First-principles data

DFT (PBE) gives In2Ga5As7 (Cm, No. 8) (ordered Cm structure with 38% unlike-atom pairs) an energy relative to the Cm order with 48% unlike pairs of 2.413 meV/atom.
DFT (PBE) predicts that Ga4Al3As7 (Cm, No. 8) (ordered Cm structure with 43% unlike-atom pairs) has an energy relative to the Cm order with 48% unlike pairs of -0.164 meV/atom.
DFT (PBEsol) gives Mg3Zn4O7 (Cm, No. 8) (ordered Cm structure with 52% unlike-atom pairs) an energy relative to the Cm order with 48% unlike pairs of -0.501 meV/atom.
DFT (r2SCAN) predicts that In2TeSe (Cm, No. 8) (remark: doubtful: it includes the strain energy of another functional's geometry) has an energy relative to the Cm order with 48% unlike pairs of 7.784 meV/atom.